First-principles data

formula  space group  theory  result
Ti-Ta-W-Rh compound TiTaWRh  P4mm  DFT (r2SCAN)  reflectance (450 nm) 57 %; reflectance (550 nm) 62 %; reflectance (633 nm) 67 %; reflectance (650 nm) 67 %
(NH4)4(UO2)2(C2O4)3(SCN)2·2H2O  P-1  r2SCAN+rVV10  energy of formation -1.10 eV/atom
LaCu4As3  P4/mmm  DFT (r2SCAN)  field gradient Vzz (La) 4.00 ×10²¹ V/m²; field gradient's asymmetry (La) 0.00; quadrupole coupling size (La) 19.9 MHz; highest NQR line (La) 4.27 MHz; field gradient Vzz (Cu) -1.45 ×10²¹ V/m²; field gradient's asymmetry (Cu) 0.41
YHf2Ir2  I4/mmm  DFT (r2SCAN)  unscreened plasma energy of free electrons 3.34 eV; least unscreened plasma energy over polarisations 3.22 eV; lowest plasmon 14.21 eV; sunlight absorbed by an opaque piece 49 %; daylight through a 10 nm film 33 %; width of hyperbolic range 0.00 eV